We ran MACE-MPA-0+D3(BJ) (machine-learned potential) on Zr3GeO8 (No. 12) and found that its minimum optical phonon frequency ω_min at the Γ point (imaginary modes negative) is 46.06 cm^-1.
When Hf3Sb2S3 (No. 189) is calculated with PET-OMAD-S (machine-learned potential), the minimum optical phonon frequency ω_min at the Γ point (imaginary modes negative) is 83.58 cm^-1.
When ordered In0.5Al0.5N (No. 166) is calculated with DFT-PBEsol, the minimum optical phonon frequency ω_min at the Γ point (imaginary modes negative) is 109.2 cm^-1.
When B6N5Sb (No. 189) is calculated with GFN1-xTB (tight binding), the minimum optical phonon frequency ω_min at the Γ point (imaginary modes negative) is -225.7 cm^-1.
We ran DFT-PBE on MgIn3 (Pm-3m) and found that its minimum optical phonon frequency ω_min at the Γ point (imaginary modes negative) is 59.11 cm^-1.
We ran DFT (LDA) on GeSi3 (Pmn21) (+1.5% biaxial strain in the (001) plane, other dimensions held) and found that its minimum optical phonon frequency ω_min at the Γ point (imaginary modes negative) is 102.3 cm^-1.
When dhcp Pd (No. 194) is calculated with DFT-PBEsol, the minimum optical phonon frequency ω_min at the Γ point (imaginary modes negative) is 54.43 cm^-1.
We ran MACE-MPA-0 (machine-learned potential) on Ca2NbSnO6 (No. 87) and found that its minimum optical phonon frequency ω_min at the Γ point (imaginary modes negative) is -166.6 cm^-1.
We ran MACE-MPA-0 (machine-learned potential) on ScGa3O6 (P-3m1) and found that its minimum optical phonon frequency ω_min at the Γ point (imaginary modes negative) is 93.71 cm^-1.
We ran DFT (LDA) on Sc2GaN3 (Immm) (+3.6% uniaxial strain along [100]) and found that its minimum optical phonon frequency ω_min at the Γ point (imaginary modes negative) is 116.7 cm^-1.
We ran PBE+D3 on Bi4PO4I (No. 12) and found that its minimum optical phonon frequency ω_min at the Γ point (imaginary modes negative) is -46.44 cm^-1.
When ZnTe5 (No. 53) is calculated with PET-OMAD-S (machine-learned potential), the minimum optical phonon frequency ω_min at the Γ point (imaginary modes negative) is -34.69 cm^-1.
When KZn4AsO3 (No. 187) is calculated with MACE-MPA-0 (machine-learned potential), the minimum optical phonon frequency ω_min at the Γ point (imaginary modes negative) is -34.25 cm^-1.
We ran MACE-MPA-0 (machine-learned potential) on SbNiO3 (R-3c) (remark: doubtful: it relaxed to a cell whose proportions differ from the given one's by over 8%) and found that its minimum optical phonon frequency ω_min at the Γ point (imaginary modes negative) is -153.7 cm^-1.
When Bi2InGaO6 (No. 187) is calculated with SevenNet-0 (machine-learned potential), the minimum optical phonon frequency ω_min at the Γ point (imaginary modes negative) is 45.72 cm^-1.
When Al4AsSb3 (R3m) is calculated with PET-OMat-S (machine-learned potential), the minimum optical phonon frequency ω_min at the Γ point (imaginary modes negative) is 27.53 cm^-1.
We ran MACE-MPA-0 (machine-learned potential) on Mg2LaNbO6 (No. 12) and found that its minimum optical phonon frequency ω_min at the Γ point (imaginary modes negative) is -136.0 cm^-1.
When Y2ScAlN4 (P2/m) is calculated with PET-OMAD-S+D3(BJ) (machine-learned potential), the minimum optical phonon frequency ω_min at the Γ point (imaginary modes negative) is 74.73 cm^-1.
We ran DFT-r2SCAN on GaAl2Sb2As (No. 156) (ε_biax = +3% in the (10-10) plane) and found that its minimum optical phonon frequency ω_min at the Γ point (imaginary modes negative) is 48.82 cm^-1.
When fluorite-type Al2Cu is calculated with DFT-PBEsol, the minimum optical phonon frequency ω_min at the Γ point (imaginary modes negative) is 264.2 cm^-1.
When Co2Cu (No. 140) is calculated with EAM (force field), the minimum optical phonon frequency ω_min at the Γ point (imaginary modes negative) is -70.52 cm^-1.
When HgZn3S4 (P3m1) is calculated with DFT-PBE, the minimum optical phonon frequency ω_min at the Γ point (imaginary modes negative) is 30.22 cm^-1.
When La2GaYO6 (No. 148) is calculated with DFT-PBE, the minimum optical phonon frequency ω_min at the Γ point (imaginary modes negative) is 88.02 cm^-1.
When marcasite-type OsP2 ([100] axis strained by +2%, remaining dimensions unchanged) is calculated with DFT-PBEsol, the minimum optical phonon frequency ω_min at the Γ point (imaginary modes negative) is 151.0 cm^-1.
We ran MACE-MPA-0+D3(BJ) (machine-learned potential) on BaPbHf2O6 (No. 25) and found that its minimum optical phonon frequency ω_min at the Γ point (imaginary modes negative) is 28.24 cm^-1.
When ordered GeS0.5Se0.5 (No. 166) is calculated with DFT-PBEsol, the minimum optical phonon frequency ω_min at the Γ point (imaginary modes negative) is -84.25 cm^-1.
We ran DFT-PBEsol on GaScO3 (No. 148) (cell parameters taken from GaAlO3) and found that its minimum optical phonon frequency ω_min at the Γ point (imaginary modes negative) is 200.1 cm^-1.
When BaMg2Bi2 (No. 164) ((0001) biaxial strain, ε∥ = +3%, ε⊥ = 0) is calculated with PET-OMAD-S+D3(BJ) (machine-learned potential), the minimum optical phonon frequency ω_min at the Γ point (imaginary modes negative) is 49.77 cm^-1.
When SnSi5 (P3m1) (+2.4% biaxial strain in the (0001) plane, other dimensions held) is calculated with GFN1-xTB (tight binding), the minimum optical phonon frequency ω_min at the Γ point (imaginary modes negative) is 56.02 cm^-1.
When CuPt-ordered InP0.5As0.5 is calculated with DFT-PBEsol, the minimum optical phonon frequency ω_min at the Γ point (imaginary modes negative) is 46.37 cm^-1.
We ran PET-OMat-S (machine-learned potential) on ZrMo2N3 (No. 182) and found that its minimum optical phonon frequency ω_min at the Γ point (imaginary modes negative) is 128.3 cm^-1.
We ran PET-OMat-S (machine-learned potential) on Cu5Cl4Br (I4/mmm) and found that its minimum optical phonon frequency ω_min at the Γ point (imaginary modes negative) is -61.13 cm^-1.